zinc-blende InP (F4̄3m), S-on-P substitution (S_P), charge +1, atom: In with 3 P at 2.54 Å and 1 S at 2.65 Å, 2.6 Å from the defect; HSE06 ΔSCF on r²SCAN geometries (remark: such values missed their lab check, which had only other elements; one k-point can split like atoms by about 0.3 eV); In 3d core-electron binding energy shift (ΔCEBE) relative to the pristine lattice 0.60 eV